First-principles data

DFT (PBEsol) run on LaGdLu₂Co₄Si₄ (Imm2, #44) finished: energy of mixing ΔE_mix (reference states: LaLuCo₂Si₂ and GdLuCo₂Si₂, both in space group Imma) = 7.163 meV/atom, Poisson's ratio (Hill) = 0.284, polycrystalline P-wave velocity = 4.148 km/s, isotropic aggregate V_S = 2.278 km/s, Θ_D (elastic) = 294.1 K